With HISS, we obtain for a substitutional nitrogen impurity (N_O) in an amorphous oxide of Ga and Zn in the atomic ratio 1:1 (n-type limit (EF at the CBM), chemical potentials set by ½N₂ and ½O₂, original first shell of the O site: Ga at 1.89 Å, Zn at 1.94, 1.97 and 2.05 Å) (remark: a learned potential made the glass; not checked against measurements, and a related check on crystals missed; one site in one model) a defect formation energy, q = +1 of 6.87 eV and a defect formation energy, q = -1 of 2.92 eV.
Calculations on adsorbed CHCHCCHCHC on Ru(101̄1) with optB88-vdW//rev-vdW-DF2 (remark: the same calculation in rev-vdW-DF2 missed its lab check) yield a formation energy w.r.t. CH₄(g) + H₂(g) of 4.48 eV.